Computed values

With HISS, we obtain for Ba₂TaAs₃ (100) (space group Cmcm, No. 63) (t_film = 6.4 Å) (remark: doubtful: it includes the strain energy of another functional's geometry) a surface energy per unit area of 0.61 J/m^2. Calculations on CaLaZn (110) (space group I4mm, No. 107) (t_film = 12.7 Å) with r2SCAN meta-GGA yield a work function of 2.86 eV. Calculations on Mg₃HfTi₂N₆ (010) (space group C2/m, No. 12) (t_film = 13.8 Å) with DFT (PBEsol) yield an electron affinity (EA) of 3.79 eV. With r2SCAN meta-GGA, we obtain for the (101) surface of ThFe2Ge2 (space group I4/mmm) (7.5 Å film) a theoretical bandgap energy of 0.00 eV. With DFT (PBEsol), we obtain for Pt₃PdNi₄ (110) (space group P4mm, No. 99) (t_film = 9.5 Å) a mean density of states in a window of roughly ±0.2 eV centred on EF of 1.594 states/eV per atom, a spin polarisation of the electronic states near the Fermi level of -56.41 % and a maximum atom-resolved spin moment of 0.853 μB. With r2SCAN meta-GGA, we obtain for In₂CrTeO₈ (space group Cmmm, No. 65) a volume per atom of 11.7 Å3/atom. Calculations on HfTiTe₄ (110) (space group Imma, No. 74) (t_film = 11.0 Å) with HSE06 hybrid DFT yield an ionization potential of 5.37 eV. With SevenNet-0 (machine-learned potential), we obtain for Ag₂Ge₄As₃P₃ (space group P1, No. 1) a formation energy from the elements of -0.01 eV atom⁻¹. With DFT (PBEsol), we obtain for Ag₂Cr₂SiS₆ (010) (space group C2/m, No. 12) (t_film = 15.4 Å) (remark: not the ground state) an ionization potential of 5.04 eV. Calculations on Al₂Se₃ (aluminium selenide) (space group P3m1, No. 156) with r2SCANh yield a theoretical largest energy gap near the Fermi level of 2.308 eV and a theoretical E_gap (HOMO-LUMO) of 2.308 eV. Experiment gives Al2Se3 (wurtzite, P63mc) a band gap of 3.1 eV (298 K). With SOGGA, we obtain for a neutral niobium vacancy (14-fold site) in Nb₃In (space group P4/mmm, No. 123) (in the niobium-rich limit, using a cell of 32 atoms) (remark: doubtful: it includes the strain energy of another functional's geometry) a defect formation energy of 3.43 eV. Calculations on a (100) film of NiS2 (about 9 Å thick, with Se for the outermost S) with PBEsol+DMFT yield a theoretical bandgap energy of 0.00 eV. With HSE06 hybrid DFT, we obtain for K₃TiTa₂O₉ (space group P3̄m1, No. 164) a mean density of states in a window of roughly ±0.4 eV centred on EF of 0.326 states/eV per atom. With MACE-MPA-0 (machine-learned potential), we obtain for AcCuTeO₆ (space group P312, No. 149) a K0 of 112 GPa. With PET-MAD-S 1.6 (machine-learned potential), we obtain for GaAl₂B₂N₅ (space group Imm2, No. 44) a formation energy from the elements of -1.08 eV atom⁻¹. With HSE06 hybrid DFT, we obtain for a substitutional tin impurity at the scandium site (site 2 of 4) in Sr₃Sc₄O₉ (space group R3, No. 146) (substituted fraction x = 1/8) (remark: doubtful: the run may have ended in a false, metastable or unconverged electronic or spin state) a theoretical largest energy gap near the Fermi level of 2.711 eV, a theoretical E_gap (HOMO-LUMO) of 0.000 eV, a cell spin magnetic moment of 0.500 μB and a maximum atom-resolved spin moment of 0.187 μB.